Computed values

Calculations on yttrium orthosilicate (10-1) (C2/c) with a LaRh(010) (Cmcm) overlayer with r²SCAN+rVV10 with HSE06 band edges (remark: this method failed a lab check: a barrier's change between two metals on one substrate) yield an electron barrier of 1.86 eV and a hole barrier of 4.70 eV.
With r²SCAN with HSE06 band edges, we obtain for aluminum arsenide (110) with a titanium disilicide overlayer (remark: this method failed a lab check: a barrier's change between two contacts on one III–V crystal; this method failed a lab check: a barrier's change between two nitrides or other such compounds on Si or Ge) an electron barrier of 0.876 eV and a hole barrier of 1.12 eV.
Calculations on copper indium oxide (01-12) (R-3m) with a Ni3Sn4(20-1) (C2/m) overlayer with r²SCAN+rVV10 with HSE06 band edges (remark: this method failed a lab check: a barrier's change between two metals on one substrate) yield an electron barrier of 0.295 eV and a hole barrier of 1.39 eV.
With r²SCAN+rVV10 with HSE06 band edges, we obtain for Pm-3n V3Ge(100) on P4/nmm BaZrN2(001) (remark: this method failed a lab check: a barrier's change between two metals on one substrate) an electron barrier of 0.0702 eV and a hole barrier of 1.91 eV.
Calculations on Fm-3m Au(111) on P42/mmc PtS(101) with r²SCAN+rVV10 with HSE06 band edges (remark: this method failed a lab check: a barrier's change between two metals on one substrate) yield an electron barrier of 0.705 eV and a hole barrier of 0.861 eV.
Calculations on rubidium selenide (110) (Fm-3m) with an aluminum(110) (Fm-3m) overlayer, coincidence cell 3 with r²SCAN+rVV10 with HSE06 band edges (remark: this method failed a lab check: a barrier's change between two metals on one substrate) yield an electron barrier of 0.541 eV and a hole barrier of 2.09 eV.
With r²SCAN+rVV10 with HSE06 band edges, we obtain for bismuth(0001)/zircon-type yttrium orthovanadate (100) an electron barrier of 0.331 eV.
With r²SCAN+rVV10 with HSE06 band edges, we obtain for 1L-α-In2Se3 (tetrahedral indium down) on a rhodium(100) electrode (remark: the sheet didn't stay whole; this method failed a lab check: a barrier's change between two contacts, against spectra) an electron barrier of 0.0741 eV and a hole barrier of 1.46 eV.
Calculations on Fm-3m Co(100) on P-3m1 SrMg2Bi2(0001), fit 3 with r²SCAN+rVV10 with HSE06 band edges (remark: this method failed a lab check: a barrier's change between two metals on one substrate) yield an electron barrier of 0.274 eV.
Calculations on tin tungstate (010) (Pnna) with a PdCoO2(0001) (R-3m) overlayer with r²SCAN+rVV10 with HSE06 band edges (remark: this method failed a lab check: a barrier's change between two metals on one substrate) yield an electron barrier of 0.319 eV and a hole barrier of 1.46 eV.
Calculations on germanium(110) with a Hf3Si2 overlayer with r²SCAN with HSE06 band edges yield an electron barrier of 0.541 eV and a hole barrier of 0.112 eV.
With r²SCAN+rVV10 with HSE06 band edges, we obtain for molybdenum disulfide (0001) (R3m) with a Sc3InN(111) (Pm-3m) overlayer (remark: this method failed a lab check: a barrier's change between two metals on one substrate) an electron barrier of 0.558 eV and a hole barrier of 0.853 eV.